First-principles data

When rock salt AgCl (space group Fm-3m, cubic) (+1.5% biaxial strain in the (110) plane) is calculated with GFN1-xTB (tight binding), the strain energy E<sub>s</sub> is 1.437 meV atom⁻¹ and the mean in-plane stress σ<sub>∥</sub> (positive = tensile) is 0.701 GPa.

We ran DFT-PBEsol on MgZn5O6 (space group P3m1) (+2% uniaxial strain along [1-100]) and found that its strain energy E<sub>s</sub> is 1.549 meV atom⁻¹.

When SnPb<sub>3</sub>SeTe<sub>3</sub> (space group P4/mmm, tetragonal) (+1% uniaxial strain along [110]) is calculated with PET-OMAD-S (machine-learned potential), the strain energy E<sub>s</sub> is 1.074 meV atom⁻¹ and the uniaxial stress (+ tensile, − compressive) is 1.068 GPa.

We ran DFT-PBEsol on In<sub>2</sub>Sc<sub>2</sub>YN<sub>5</sub> (space group R3m, rhombohedral) (-1% biaxial strain in the (0001) plane) and found that its strain energy E<sub>s</sub> is 3.462 meV atom⁻¹ and its mean in-plane stress σ<sub>∥</sub> (positive = tensile) is -4.358 GPa.